Computed values

gas-phase oxidative addition MoCp2 + GeH4 → MoH(GeH3)Cp2 by PBE0-D3(BJ)//ωB97X-D3(BJ) (remark: the same calculation in ωB97M-V missed its lab check on transition metals' reaction enthalpies) => reaction enthalpy ΔH_r (298 K) -151.2 kJ/mol
diamond(111), with one F on each top C atom, etch step (*C)3CF + HF(g) → (*C)2CF2 + *CH (HF breaking the C-C back bond), 0.88 nm² cell by r²SCAN+rVV10 (remark: charges from the smooth valence density) => transition-state Bader charge q of the reacting fluorine atom -0.52 e, transition-state Bader charge q of the reacting hydrogen atom 0.21 e